First-principles data

| formula | symmetry | case | functional | calculated energy band gap [eV] | expt. |
|---|---|---|---|---|---|
| V<sub>2</sub>Rh<sub>3</sub> | Immm, No. 71 | at 12 GPa | PBEsol | 0.0 | - |
| Ti<sub>5</sub>Cd | P2/m, No. 10 | - | HSE06 | 0.0 | - |
| SrCd<sub>2</sub>Bi<sub>2</sub> | P-3m1, No. 164 | - | HSE06 | 0.0 | - |
| TlAlPAs | Cc, No. 9 | - | HSE06 | 1.1 | - |
| hafnium trisulfide (HfS<sub>3</sub>) | P2<sub>1</sub>/m, No. 11 | under uniaxial strain of +3% in the [010] direction | SOGGA11-X | 3.9 | unstrained HfS3 (ZrSe3 type, P21/m): optical gap 2.8 eV (optical absorption) |
| ordered Mg<sub>0.4</sub>Cd<sub>0.6</sub>Se | I-4m2, No. 119 | +1% (001) biaxial strain, out-of-plane dimension fixed | HSE06 | 2.2 | - |
| ordered In<sub>0.8</sub>Ga<sub>0.2</sub>Sb | R3m, No. 160 | - | rVV10 | 0.0 | In0.8Ga0.2Sb (alloy, F-43m): band gap 0.23 eV (polycrystal, 300 K, electrical and optical) |
| Cu<sub>2</sub>Al<sub>2</sub>S<sub>3</sub>Te | C2, No. 5 | - | PBEsol | 1.1 | - |
| Lu<sub>2</sub>NbVO<sub>8</sub> | I-4, No. 82 | - | SCAN0 | 5.5 | - |
| CdIn<sub>4</sub>P<sub>4</sub>S | R3m, No. 160 | - | r2SCAN | 0.9 | - |
| Ir2Rh | Immm | on the lattice of Ir2Ni | BEEF-vdW | 0.0 | - |
| ZrHfRu2 | Fm-3m | on the lattice of ZrNbRu2 | SCAN | 0.0 | - |
| ordered PtSe<sub>1.5</sub>Te<sub>0.5</sub> | P3m1, No. 156 | under uniaxial strain of +2% in the [1-100] direction | HSE06+D3(BJ) | 0.0 | - |
| RbZnP | P-6m2, No. 187 | lattice fixed to that of KZnP | r2SCAN | 1.4 | - |
| BaWSe<sub>4</sub> | I4<sub>1</sub>/amd, No. 141 | - | PBEsol | 0.9 | - |
| zinc-blende BeSe | F-43m | +1.5% biaxial strain in the (001) plane | DD-r²SCANH | 3.8 | unstrained BeSe (adamantine, F-43m): band gap 4.3 eV (300 K) |
| Ga5PAsSb3 | Imm2 | - | HSE06 | 0.9 | - |
| Sr<sub>2</sub>Li<sub>2</sub>CoO<sub>2</sub>S<sub>2</sub> | I4/mmm, No. 139 | - | HSE06 | 0.0 | - |
| Ba<sub>2</sub>Ag<sub>2</sub>AsP | P-6m2, No. 187 | - | HISS | 0.9 | - |
| YScIn<sub>2</sub>N<sub>4</sub> | P2/m, No. 10 | +2.4% (001) biaxial strain, out-of-plane dimension fixed | HSE06 | 2.4 | - |
| Pt4I5Br3 | P1 | - | HSE06 | 2.2 | - |
| In<sub>4</sub>Ge<sub>2</sub>TeS | I-4, No. 82 | - | HISS+SOC | 0.7 | - |
| ordered Mg<sub>0.5</sub>Hg<sub>0.5</sub>O | P6<sub>3</sub>/mmc, No. 194 | - | LDA | 1.8 | - |
| ordered GaP<sub>0.5</sub>Sb<sub>0.5</sub> | P3m1, No. 156 | under uniaxial strain of +0.5% in the [1-100] direction | optB88-vdW | 0.0 | - |